Calculated properties

| Crystal | Symmetry | Case | Theory | Remark | Result |
|---|---|---|---|---|---|
| MnRu2Bi | Immm | - | MACE-MPA-0 (machine-learned potential) | - | average volume per atom 16.0 Å³/atom |
| W4SeTe7 | Cm | +0.8% uniaxial strain along [001] | LDA | - | calculated bandgap energy 0.77 eV |
| La3CoSn intermetallic | Pm-3m | (111)-plane biaxial strain: -0.8% | HSE | - | electronic density of states near the Fermi level (within about 0.2 eV) 0.587 states/eV per atom; E_strained − E_unstrained 1.348 meV atom⁻¹; mean in-plane stress (negative in compression) -0.926 GPa |
| Sb2Se2Te | R-3m | - | HSE06+D3(BJ) | - | calculated bandgap energy 0.71 eV |
| ordered SrSi0.5Ge0.5O3 | P2_1 | - | HSE | - | calculated bandgap energy 5.74 eV |
| ordered Cd0.75Hg0.25S0.25Se0.75 | Pm | - | r²SCAN | - | average volume per atom 28.1 Å³/atom |
| tantalum tungsten titanium carbide TaWTi2C4 | P3m1 | - | r²SCAN | - | ΔE_f -0.29 eV/atom |
| ordered Sn0.5Ge0.5Se0.5Te0.5 | R3m | - | GGA-PBEsol | - | compression modulus 44 GPa |
| magnesium molybdenum oxide MgMo2O4 | Fd-3m | at a pressure of 9 GPa | r²SCAN | - | electronic density of states near the Fermi level (within about 0.4 eV) 0.439 states/eV per atom |
| iridium nickel zinc boride IrNi2ZnB | P4/mmm | - | PET-OMat-S (machine-learned potential) | - | single-crystal elastic constant C44 55.91 GPa; polycrystalline Poisson's ratio ν (Hill average) 0.320; polycrystalline P-wave velocity 5.287 km s⁻¹; isotropic aggregate V_S 2.722 km s⁻¹; Debye temperature from elastic constants 396.6 K |
| kesterite SnZnCu2S4 | - | (001)-plane biaxial strain: +1.2% | GGA-PBEsol | - | E_strained − E_unstrained 1.473 meV atom⁻¹; mean in-plane stress (negative in compression) 1.005 GPa |
| HgSbOSe | C2 | - | r²SCAN | doubtful: this method may have relaxed the cell to another structure than the given one | average volume per atom 23.3 Å³/atom |